DFT results

cubic Y2O3, Ar_i
functional: HSE06
remark: the guest may have taken a host atom's site; this charge state isn't settled
nearest-neighbour Ar–Y distance, charge state +2: 2.62 Å